Simulation summary

compound	symmetry	case	method	remark	isotropic hyperfine parameter a for ²⁷Al [MHz]	²⁷Al anisotropic hyperfine constant b (A∥ = a + 2b) [MHz]
aluminum nitride (AlN)	-	Hf at the Al position next to a N vacancy defect, charge +1, spin 1/2, about Cs symmetry, nucleus: Al with 3 N at 1.88 to 1.91 Å, 3.01 Å from the atom with the most spin, mean of 2 alike	r2SCAN on HSE06 geometries	the isotropic part lacks core polarization	156	14.0
alpha-alumina	#167	Ge at the Al position next to Mg at the Al position, charge +1, spin 1/2, about C1 symmetry, nucleus: Al with 6 O at 1.83 to 2.01 Å, 1.85 Å from the atom with the most spin	DD-PBE0 on HSE06 geometries	HSE06, which gave the structure, may spread the hole too far; the isotropic part lacks core polarization	-22.7	1.11